PBEsol on HSE06 geometries predicts that an O vacancy (charge -2; 0.4 Å into the amorphous SiO2 from the interface; nearest its centre are Si at 1.3 Å, Si at 1.4 Å and O at 2.2 Å) in a stack of SiO₂/Si₃N₄ (remark: atoms' shifts narrowly missed their lab check; one small model of the interface; the carrier is trapped on other atoms nearby) has an initial-state N 1s binding-energy shift caused by the defect (one atom 3.6 Å from the defect's centre) of -1.04 eV, an initial-state Si 2p binding-energy shift caused by the defect (one atom 3.7 Å from the defect's centre, the lower in value of 2 sorts there) of -1.32 eV, an initial-state Si 2p binding-energy shift caused by the defect (one atom 3.7 Å from the defect's centre, the higher in value of 2 sorts there) of -0.95 eV, an initial-state Si 2p binding-energy shift caused by the defect (one atom 3.8 Å from the defect's centre) of -0.75 eV and an initial-state O 1s binding-energy shift caused by the defect (one atom 3.8 Å from the defect's centre) of -0.75 eV.